DFT results

[harmonic transition-state theory on r2SCAN+rVV10//rev-vdW-DF2] reaction MoO2Cl2* + H* → MoO2Cl* + HCl* on Mo/Si-terminated tetragonal MoSi2(110) (remark: the same calculation in rev-vdW-DF2 missed its lab check on barriers; probably too high; only an estimate, as no saddle converged): log10(kf/s⁻¹) at 200 °C, per site at unit coverages = -3.3, log10(kf/s⁻¹) at 300 °C, per site at unit coverages = -0.1, log10(kf/s⁻¹) at 400 °C, per site at unit coverages = 2.2, log10 of the reverse rate constant in s⁻¹ at 300 °C, per site at unit coverages = 10.3
[r2SCAN with semicore states] amorphous In-Ga oxide (In:Ga = 1:1), O atom (bonded to 2 In and 1 Ga at 1.86 to 2.22 Å), defect-free, quenched sample 2 (remark: such values missed their lab check; a learned potential made the glass): ¹⁷O NMR quadrupolar coupling parameter C_Q = 5.23 MHz
[transition-state theory on CCSD(T)//PBE0-D3(BJ)] gas-phase reaction Mg(OEt)2 → MgH(OEt) + MeCHO (remark: not checked against measurements; the saddle lies below the separated products): common logarithm of the unimolecular rate coefficient in the high-pressure limit (s⁻¹), 200 °C = -2.2, common logarithm of the unimolecular rate coefficient in the high-pressure limit (s⁻¹), 300 °C = 0.6, common logarithm of the unimolecular rate coefficient in the high-pressure limit (s⁻¹), 400 °C = 2.6
[r2SCAN+rVV10] bare Si(100), with buckled dimers (p(2×2)), reaction BCl3 → BCl2* + Cl* (dissociative adsorption), slab area 1.18 nm² per cell (remark: not checked against measurements): relative energy of the product (non-interacting reactants taken as zero) = -2.13 eV, reaction energy (from the separated reactants to the product, at the best site found) = -2.40 eV
[optB86b-vdW on r2SCAN geometries] Hf (hafnium metal) (P63/mmc), Ru dissolved (remark: the same calculation in r2SCAN missed its lab check; this route is in doubt): equilibrium activation enthalpy of interstitial diffusion, with its most stable site as the zero of energy = 1.80 eV
[transition-state theory on optB88-vdW//r2SCAN+rVV10] bare TiN(100), reaction C6H9* + H2O → hexyne + OH* at a full inhibitor layer of 3-hexyne (bound by hexyne → C6H9* + ½ H2; 2.8 per nm²), 1.78 nm² cell, gas at 10 Pa (remark: r2SCAN+rVV10 missed its lab check on layers' densities and losses; the loss may only thin the layer): log10(r_net / s⁻¹) per site at 150 °C, competing reactions neglected = 3.6, log10(r_net / s⁻¹) per site at 250 °C, competing reactions neglected = 4.7, log10(r_net / s⁻¹) per site at 350 °C, competing reactions neglected = 4.5, log10(r_net / s⁻¹) per site at 450 °C, competing reactions neglected = 4.2
[DD-r2SCAN] monoclinic hafnium dioxide, C substitutional on O, O site with 3 Hf ligands, mean bond length 2.08 Å, net spin moment 0 μB when the charge is +2 and 1 μB when it is +1, metastable geometry at charge +2 (remark: one charge is never the lowest (negative U); the spin is unsure; a lower electronic state was found; from an extrapolated curve; such barriers missed their lab check, and real ones can be far lower): classical electron trapping barrier from configuration-coordinate potential energy curves, defect charge +2 before capture = 1.17 eV
[PBEsol] NiSi (nickel monosilicide) (Pnma), structure type MnP, lattice parameters b < a < c, [110] tensile test under uniaxial stress conditions (remark: not checked against measurements; not well converged with the k-mesh, so an early peak may not be real): engineering tensile strain at peak stress = 12.5 %
[r²SCAN] interstitial F at the Σ5 (210)[001] symmetric tilt grain boundary in CsCl-type NiAl, 2.73 solute atoms per nm² (remark: the solute changed the boundary's structure): smallest distance between an fluorine atom and any aluminum atom = 1.87 angstrom, Bader charge on the fluorine solute = -1.07 e, dilation normal to the GB plane relative to the clean GB = 0.32 angstrom
[DD-r2SCAN] hexagonal lanthanum(III) oxide (P-3m1), Mn substitutional on La, total magnetic moment 2 μB for q = +2 and 3 μB for q = +1 (remark: one charge is never the lowest (negative U); such values missed their lab check): full width at half maximum of the emission band at 0 K for electron capture at charge +2 = 0.59 eV
[r2SCAN+rVV10 on r2SCAN geometries] interstitially incorporated K in amorphous Si3N4, electron chemical potential at midgap (remark: not checked against measurements; a learned potential made the glass; the guest binds to a flaw of the glass in some cells): q of the most stable charge state = 1 e
[r²SCAN] Ga DB backed by three N atoms near the GaN(1-100)/Si3N4 interface, 0.7 Å into the GaN from interface 1, total charge 0, reaction: Ga• + H2 → Ga-H + H (remark: one path at one site in one model; a doubtful saddle; no saddle lies above both ends; not checked against measurements): ΔETS vs. DB⁰ + H2(g) = 1.65 eV
[ωB97M-V/C-PCM//B3LYP-D4] the aqueous cleavage of the Ge-Si bond of GeH2(OH)-SiH3 (a cluster model of SiGe) by OH⁻, 3 further explicit waters, etchant at 1 mol/L, associative path (remark: this method missed its lab check): free energy of the pre-reaction complex with respect to the isolated reactants at 25 °C = 10.6 kJ/mol, relative Gibbs energy of TS1 (Ge-O bond forming and H transfer, 25 °C, separated reactants taken as zero) = 36.1 kJ/mol, free energy of intermediate 1 (adduct) at 25 °C with respect to the separated reactants = 25.4 kJ/mol, Gibbs energy of the Ge–Si cleavage transition state (TS2) at 25 °C measured from the reactants at infinite separation = 79.7 kJ/mol, Gibbs free energy of the second intermediate (bond cleaved, new group on the central atom) relative to the separated reactants at 25 °C = 68.0 kJ/mol, free energy of the H-transfer transition state TS3 relative to the isolated reactants at 25 °C = 78.9 kJ/mol
[r2SCAN ΔSCF on r2SCAN+rVV10 geometries] adsorbate-free Rh (111) facet, N atom (in NH2; bonded to 2 H, and to 2 Rh of the surface; one of 2 alike) of the adsorbed product of the step N2H4 → NH2* + NH2* (N2H4 dissociates at its N-N bond), θ = 1.01 nm⁻² (remark: not checked against measurements; the product may have lower forms): N 1s core-level shift relative to N bonded to 2 H and one N in gas-phase N2H4 after adding the work function of the adsorbate-free surface = -2.78 eV, initial-state term of ΔEB(N 1s) relative to N bonded to 2 H and N in gaseous N2H4 (adsorbate-free work function φ added to the surface EB) = 1.66 eV, final-state part of ΔBE(N 1s) vs. N bonded to 2 H and N in N2H4(g) (work function Φ of the adsorbate-free surface added) = -4.44 eV
[r2SCAN ΔSCF on HSE06 geometries] Si3N4 on the polar faces of Al0.25Ga0.75N, Si atom (bonded to 3 N at 1.71 to 1.74 Å and 1 Si at 2.41 Å; 2.0 Å from the defect's centre; 0.7 Å into the amorphous Si3N4 from the interface at the N face (000-1) of Al0.25Ga0.75N) at an N vacancy (charge -1; 1.4 Å into the amorphous Si3N4 from the interface at the N face (000-1) of Al0.25Ga0.75N) in a stack (remark: atoms' shifts narrowly missed their lab check; one small model of the interface; the frozen core made Si's shifts 12% too large in test molecules): Si 2p core-electron binding energy shift (ΔCEBE), zeroed at the interior average of the amorphous Si3N4 film without the defect = -1.39 eV
[PBEsol ΔSCF on r2SCAN+rVV10 geometries] hydroxylated bixbyite Y2O3(111), with 3.1 bridging OH per nm², Hf atom (in Cl3Hf; bonded to 3 Cl, and to 2 O of the surface) of the adsorbed product of the step O-H* + HfCl4 → O-HfCl3* + HCl, coverage 0.52 per nm² (remark: its lab check passed, but had no case like this; its calibration, in a metal, may not carry over; the product may have lower forms; less sure for a transition metal in a compound): Hf 4f7/2 BE (vs. E_vac of the adsorbate-free surface, one-point calibration to experiment) = 20.01 eV
[rev-vdW-DF2] the reaction CH2CHO* → CH2CO* + H* on Ru(0001): d(C–H) at the transition state for the bond being cleaved = 1.54 angstrom, abs(ν_imag) at the TS, rigid slab = 706 cm^-1, net Bader charge on the adsorbate in the activated complex = -0.62 e, ZPE correction to the forward barrier = -0.14 eV
[HSE06-D3(BJ)//r2SCAN+rVV10] H-covered 4H-SiC(0001) with bilayer steps, apart from the reacting sites, reaction H2(g) + Cl* → H* + HCl(g) (exchange with a surface group; the two bonds swap partners) at a surface C atom at a step's edge, H on an adjacent C, 2.62 nm² surface cell (remark: not checked against measurements; other bonds change too): energy of the separated products relative to the separated reactants = -1.20 eV, reaction energy excluding product desorption (separated reactants to adsorbed products) = -1.43 eV, E_des (product) = 0.23 eV
[PBEsol] fcc copper (remark: not checked against measurements): total Fermi surface area, summed over both spins = 46.9 Å⁻², vF (Fermi-surface average) = 11.0 ×10⁵ m/s, g(EF), electronic density of states per atom at the Fermi level = 0.299 states/(eV atom)
[HSE06 ΔSCF on r2SCAN+rVV10 geometries] (101) face of alpha-cristobalite SiO2 carrying 4.9 hydroxyls per square nanometre as single silanols, O atom (in C9H17HfN2O3; bonded to O and C; accepting an H bond from O) of the adsorbed product of the step O-Hf(C5H5)(NMe2)2* + O3 → O-Hf(NMe2)2(C5H5O3)* (earlier: HfCp(NMe2)3 binds at O-H and loses NMe2 as HNMe2), θ = 0.61 nm⁻² (remark: not checked against measurements; the product may have lower forms; less sure, as electrons probably drifted into a level that the hole pulls down): O 1s core-level shift (CLS) from O bonded to O in the free O3 molecule = -2.44 eV
[B2GP-PLYP-D3(BJ)//ωB97X-D3(BJ)] reaction H2CN(g) → CH2(g) + N(g), parent molecule: methaniminyl radical (remark: not checked against measurements): dissociation energy at 0 K = 6.30 eV
[HSE06] trigonal Te (P3121), interstitial Cr: Cr–Te nearest-neighbour bond length for charge +2 = 2.73 angstrom, Cr–Te nearest-neighbour bond length for charge +1 = 2.78 angstrom, Cr–Te nearest-neighbour bond length for charge 0 = 2.63 angstrom
[PBEsol + Landauer transport] Ta at the Σ3 (110) twist grain boundary in bcc Mo, substituting for Mo, 4.75 solute atoms per nm² (remark: the same calculation in r2SCAN missed its lab check on pure metals' clean boundaries; the solute hardly binds there; the solute's site lies off the boundary plane; may not be converged): increase in resistance-area product over the clean boundary = 0.102 fΩ m², RA = 0.843 fΩ m², average reflection probability R = 50.2 %, Landauer G/A = 0.5961 ×10¹⁵ S/m²
[ωB97M-V//ωB97X-D3(BJ)] gaseous IrH(CO)⁻, anion of: carbonylhydridoiridium: multiplicity of the electronic ground state = 2